First-principles data

[r²SCAN] orthorhombic Co6GeB2 (Immm): V/N = 9.6 A^3/atom
[r²SCAN] rhombohedral Al2S3 (R-3c): V/N = 17.2 A^3/atom